DFT results

Within GGA-PBE, W4Ag3 (Fmm2) (-3% uniaxial strain along [001]) is found to have an electronic DOS in a window of about ±0.2 eV centered on the Fermi energy of 0.607 states/eV per atom, a strain-induced change in total energy of 9.759 meV/atom and a σ (uniaxial, tension positive) of -6.266 GPa. Ni₂ZrGeN₄ (Cm) was studied in GGA-PBEsol, where its mean atomic volume equals 15.1 Å^3/atom. Co₃NiSi₈ (Pmmm) (under uniaxial strain of +1% in the [001] direction) was studied in GGA-PBE, where its electronic DOS in a window of about ±0.4 eV centered on the Fermi energy equals 0.276 states/eV per atom, its strain-induced change in total energy equals 0.868 meV/atom and its σ (uniaxial, tension positive) equals 1.782 GPa. Within LDA, W6AlSiC4 (P-6m2) is found to have an electronic DOS in a window of about ±0.4 eV centered on the Fermi energy of 0.608 states/eV per atom. In₂NAs (P3m1) (under biaxial strain of +1.5% in the (0001) plane, other dimensions fixed) was studied in GGA-PBE, where its average nearest-neighbour interatomic distance equals 2.352 Å, its shortest center-to-vertex distance in the In coordination polyhedron equals 2.177 Å and its maximum distance from In to its first-shell neighbors equals 2.664 Å. TaIrO4 (P21/c) (at 10 GPa) was studied in GGA-PBEsol, where its mean atomic volume equals 9.8 Å^3/atom. TaNb5N6 (Imm2) (-2% uniaxial strain along [001]) was studied in r²SCAN, where its length of lattice vector a equals 2.971 Å, its b equals 17.31 Å, its c-axis lattice parameter equals 5.009 Å, its ρ_calc equals 9.406 g/cc, its average nearest-neighbour interatomic distance equals 2.208 Å and its shortest center-to-vertex distance in the Ta coordination polyhedron equals 2.198 Å. In experiments on Fe0.5Ni0.5 (alloy, Fm-3m), the ordered moment is 2.54 μB (single crystal, for Fe, 300 K, disordered, neutron scattering). Within RPBE, NiFe (R-3m) is found to have an electronic DOS in a window of about ±0.4 eV centered on the Fermi energy of 0.964 states/eV per atom, an electron spin polarization in an energy window around E_F of -51.95 % and a largest on-site spin moment of 2.556 μB. Cu₂AlN₂I (I-4m2) was studied in BLYP, where its mean atomic volume equals 15.0 Å^3/atom. Within PW91+U, SrFeCO2 (P4/mmm) (-4.5% uniaxial strain along [001]) is found to have a mean atomic volume of 12.1 Å^3/atom. Within GGA-PBEsol, Ir₂Si (P6₃/mmc) (constrained to the Ni₂Si lattice) is found to have an electronic DOS in a window of about ±0.2 eV centered on the Fermi energy of 0.349 states/eV per atom. Within GGA-PBEsol, K₃Ta₂NbO₉ (P4/mmm) (under +2.25% shear between [100] and [001]) is found to have a theoretical band gap E_g of 1.58 eV. MgZn2O3 (P3m1) (-3% biaxial strain in the (10-10) plane) was studied in GGA-PBE, where its mean atomic volume equals 12.0 Å^3/atom. Within GGA-PBEsol, ordered TaGe₀.₅Si₁.₅ (C2) is found to have a heat of formation of -0.45 eV per atom. In experiments on SiC (4H, P63mc) at ambient pressure, the band gap is 3.26 eV (300 K). 4H-SiC (P63mc) (at 5 GPa) was studied in GGA-PBEsol, where its theoretical band gap E_g equals 2.12 eV. In the lab, ZnSe (zincblende, F-43m) shows a bulk modulus of 64.7 GPa (low-temperature limit). wurtzite zinc(II) selenide (P6₃mc) was studied in MACE-MPA-0 (machine-learned potential), where its bulk modulus equals 59 GPa. Ta₃C₂Si (P6₃/mmc) (-0.5% isotropic strain within the (0001) plane) was studied in r²SCAN (remark: doubtful), where its c-axis lattice parameter equals 17.87 Å and its ε_⊥ (normal to the (0001) plane) equals 0.640 %. ZrTa₂WC₄ (Cmmm) (+1% isotropic strain within the (010) plane) was studied in WC, where its mean atomic volume equals 11.4 Å^3/atom. Within r²SCAN, cubic perovskite SrNbO₃ (Pm-3m) (under uniaxial strain of -1% in the [110] direction) is found to have a strain-induced change in total energy of 0.784 meV/atom and a σ (uniaxial, tension positive) of -1.950 GPa. Ti₃Fe₂Si₃ (P6₃/mcm) was studied in GGA-PBE, where its mean atomic volume equals 13.4 Å^3/atom. Within GGA-PBEsol, AuCu₅I₆ (P3m1) is found to have a mean atomic volume of 27.6 Å^3/atom. Na2MgGeO4 (C2/m) (+1.5% biaxial strain in the (001) plane) was studied in GGA-PBE, where its theoretical direct gap E_g,dir equals 2.709 eV. Co₃Ni₄Cu₃ (P3m1) (-3% isotropic strain within the (0001) plane) was studied in GGA-PBEsol, where its electronic DOS in a window of about ±0.2 eV centered on the Fermi energy equals 0.896 states/eV per atom, its electron spin polarization in an energy window around E_F equals -54.87 %, its largest on-site spin moment equals 1.666 μB, its strain-induced change in total energy equals 28.99 meV/atom and its mean in-plane stress (negative in compression) equals -15.57 GPa. double perovskite cesium silver indium bromide (Fm-3m) was studied in PET-MAD-S 1.6 (machine-learned potential), where its mean atomic volume equals 33.7 Å^3/atom.